With r2SCAN, we obtain for intermetallic MgAg2Au2Ga [Pmc21] an unsigned quadrupole coupling constant (QCC) of Ga of 34.9 MHz and a Ga NQR frequency ν_NQR (highest line) of 17.8 MHz.

Calculations on Rb5IO6 [C2/m] with r2SCAN yield a calculated Eg (direct) of 2.18 eV and a bandgap calculated with spin–orbit coupling (SOC) of 2.16 eV.

Calculations on LaZr3N4 [P63/mmc] with r2SCAN yield a VLT (10 nm film) of 76 %, a spectral extent of optical hyperbolicity of 0.00 eV and an average interband contribution to Im(ε) in the 800–2500 nm range of 25.

With r²SCAN+U, we obtain for yttrium nickel manganese oxide (Y4Ni3MnO12) [P-1] an average partial charge on yttrium by Bader partitioning of 2.25 e, an average partial charge on nickel by Bader partitioning of 1.39 e, an average partial charge on manganese by Bader partitioning of 1.98 e and an average partial charge on oxygen by Bader partitioning of -1.26 e.

With r2SCAN, we obtain for Pb6(BAs4O16)(AsO4) [P-4] an atomic volume of 15.9 Å3/atom.

With r2SCAN, we obtain for Cu2GaTeS2 [Cc] (remark: metallic, and in good metals electrons carry most of the heat) a B/G ratio of 2.70, a vl of 4.58 km/s, a shear-wave speed cs of 2.28 km/s, an average sound velocity of 2.56 km/s, a θ_Debye of 278 K and a glass limit of κ_lat of 0.68 W/(m·K).

With r2SCAN, we obtain for intermetallic La4Al13 [C2/m] an imaginary dielectric function ε2 (interband only) at 0.5 eV of 87, an imaginary dielectric function ε2 (interband only) at 0.75 eV of 63, an imaginary dielectric function ε2 (interband only) at 1 eV of 51, an imaginary dielectric function ε2 (interband only) at 1.25 eV of 45, an imaginary dielectric function ε2 (interband only) at 1.5 eV of 39 and an imaginary dielectric function ε2 (interband only) at 2 eV of 28.

Calculations on intermetallic Er2Mg [I4/mmm] with r2SCAN yield an ε1 at 633 nm of 1.5 and an ε″(633 nm) of 19.

Calculations on intermetallic LaMg2Ag [Cmcm] with r2SCAN yield a shortest Mg–Ag bond length of 2.82 Å and a shortest La–Ag bond length of 3.05 Å.

With r2SCAN, we obtain for CaNi2AsP [I4mm] a CIELAB lightness L* of 74, a CIELAB a* of -5, a CIELAB b* of 2 and a CIELAB chroma of 6.

Calculations on Dy2ReB6 [Pbam] with r2SCAN yield a shear modulus μ of 195 GPa, a Young's modulus E of 449 GPa, a negative ratio of transverse to axial strain of 0.15, a volumetric mass density of 9.85 g/cm³, a bulk modulus of elasticity of 216 GPa and a universal anisotropy of 0.05.

Calculations on Y4Te7 [P-42m] with r²SCAN+rVV10 yield an imaginary dielectric function ε2 (interband only) at 0.5 eV of 7.7, an imaginary dielectric function ε2 (interband only) at 0.75 eV of 2.0, an imaginary dielectric function ε2 (interband only) at 1 eV of 1.1, an imaginary dielectric function ε2 (interband only) at 1.25 eV of 1.2, an imaginary dielectric function ε2 (interband only) at 1.5 eV of 1.5 and an imaginary dielectric function ε2 (interband only) at 2 eV of 2.8.

Calculations on Co3VSe2S2 [Cmm2] with r2SCAN yield a hole effective mass along [010] of 1.9 m₀, a mh* along a of 5.5 m₀ and a hole effective mass along c of 9.0 m₀.

Calculations on intermetallic LiRhCu6 [P-6m2] with r2SCAN yield a reflectance at 450 nm of 61 %, a reflectance at 550 nm of 63 %, a reflectance at 633 nm of 63 % and a reflectance at 650 nm of 63 %.

With r²SCAN+rVV10, we obtain for AgBIF4 [C2/m] an average Bader volume of Ag of 18.7 Å³, an average Bader volume of B of 1.0 Å³, an average Bader volume of I of 36.7 Å³ and an average Bader volume of F of 14.3 Å³.

With r²SCAN+U, we obtain for CsK2Mn3(P2O7)2Cl [P2/c] an energy above hull (E_hull) of 0.0 meV atom⁻¹ and a volumetric mass density of 3.29 g/cm³.

Calculations on rubidium uranium telluride (Rb5UTe5) [C2/m] with r²SCAN+rVV10 yield an electron effective mass mn* (density of states) of 6.1 m₀, a NC (300 K) of 3.8e+20 cm^-3, an energy distance to the next-lowest conduction band with the same spin orientation of 0.05 eV, a valence-band hole effective mass of 7.1 m₀, a hole DOS effective mass of 6.6 m₀ and a Nv at 300 K of 4.3e+20 cm^-3.

Calculations on C18H20N2 [P21/c] with r²SCAN+rVV10 yield a heat of formation of -0.03 eV atom⁻¹.

Calculations on intermetallic Ba4AgIn2 [I4/mmm] with r2SCAN yield a small-sphere absorption in water over the 400–700 nm range of 33 μm²/μm³ and a small-sphere absorption in water over the 700–1350 nm range of 9.8 μm²/μm³.

With r2SCAN, we obtain for intermetallic Sc3Rh2PdSn3 [P-62m] an atomic volume of 18.8 Å3/atom.

Calculations on rubidium cerium cadmium telluride (RbCeCdTe3) [Cmcm] with r²SCAN+rVV10 yield a heat of formation of -1.29 eV atom⁻¹.

With r2SCAN, we obtain for Ba2V2OSe2F2 [I4/mmm] a first-order pressure coefficient of the electronic gap of -27.2 meV/GPa, a calculated change in band gap per unit volumetric strain of 1.85 eV, a calculated dE_g^dir/d ln V of -0.16 eV, a volume scaling exponent of the magnetic moment of 0.19 and a bulk modulus of elasticity of 68.0 GPa.

Calculations on CmHO [F-43m] with r2SCAN yield a minimum Cm–H interatomic distance of 2.37 Å and a minimum Cm–O interatomic distance of 2.37 Å.

Calculations on Tl3Mn2I8 [C2/m] with r²SCAN+U+rVV10 yield a shortest Mn–I bond length of 2.69 Å and a shortest Tl–I bond length of 3.31 Å.

With r2SCAN, we obtain for intermetallic MoMnIr6 [P4/mmm] a reflectance at 450 nm of 68 %, a reflectance at 550 nm of 68 %, a reflectance at 633 nm of 68 % and a reflectance at 650 nm of 68 %.

Calculations on sodium strontium tungsten oxide (Na3Sr2WO6) [C2/m] with r²SCAN+U yield a shortest W–O bond length of 1.93 Å, a shortest Na–O bond length of 2.37 Å and a shortest Sr–O bond length of 2.46 Å.

With r2SCAN, we obtain for palladium platinum antimonide (Pd2PtSb4) [C2/m] an average partial charge on palladium by Bader partitioning of -0.45 e, an average partial charge on platinum by Bader partitioning of -0.84 e and an average partial charge on antimony by Bader partitioning of 0.43 e.

Calculations on C34H20F4O2 [P-1] with r²SCAN+rVV10 yield an energy above hull (E_hull) of 255 meV atom⁻¹, an atomization energy per atom of 5.45 eV atom⁻¹ and a volumetric mass density of 1.54 g/cm³.

Calculations on palladium silver telluride (Pd4Ag3Te) [I4/mmm] with r2SCAN yield a reflectance at 450 nm of 50 %, a reflectance at 550 nm of 56 %, a reflectance at 633 nm of 59 % and a reflectance at 650 nm of 59 %.

With r2SCAN, we obtain for nickel zinc gallium boride (Ni5Zn2GaB2) [P4/mbm] a CIELAB lightness L* of 78, a CIELAB a* of -3, a CIELAB b* of 11 and a CIELAB chroma of 11.

With HSE06, we obtain for cerium europium silver telluride (CeEuAgTe3) [Cmcm] a calculated Eg (direct) of 1.52 eV.

With r2SCAN, we obtain for intermetallic Cr4Ni [Fmmm] a heat of formation of 0.06 eV atom⁻¹.